formula & system & theory & remark & density of states N(E) averaged over approximately EF ± 0.2 eV [states/eV per atom] \\
\hline
intermetallic SrIn₂Bi & (100) slab, ~10 Å thick, indexed on the ordered crystal's axes & r2SCAN & doubtful & 0.447 \\